DFT results

Formula; Space group; Theory; Remark; Formation enthalpy [eV/atom]
Zn3TeS2; Cmc21, no. 36; HSE06; -; -0.8
GaAl3AsP2Bi; Cm, no. 8; PBEsol; -; -0.3
CeSr2O4; Pbam, no. 55; HSE06; -; -3.2
NiCoPd2Sb8; P-1, no. 2; rVV10; -; -0.2
Cr4Ni; Fmmm; optB86b-vdW; doubtful: it includes the strain energy of another functional's geometry; 0.0
PtVSe3Te; Pm, no. 6; rVV10; -; -0.4
MgLaPd4In2; R-3m; HSE06; doubtful: it includes the strain energy of another functional's geometry; -0.9
SiBiTe3; P-31m, no. 162; rev-vdW-DF2; -; -0.2
MoTa2S5Se; Cm, no. 8; r²SCAN+D3(BJ); -; -1.1
PtAsN; P213, no. 198; PET-OMAD-S (machine-learned potential); -; 0.0
zircon-type VTbO4; -; r²SCAN; -; -3.3
PdNiGe; P-62m, no. 189; optB86b-vdW; doubtful: it includes the strain energy of another functional's geometry; -0.3